We ran revPBE on Ti₂SiO₆ in #5 (remark: doubtful: it includes the strain energy of another functional's geometry) and found that its ΔHf is -2.86 eV per atom.
We ran DFT (r2SCAN) on K₂LaScNb₄O₁₂ in #139 (remark: doubtful: the cell and its end members may not have kept one structure) and found that its alloy formation enthalpy from the P4/mmm parent compounds KLaNb₂O₆ and KScNb₂O₆ is -0.058 meV per atom.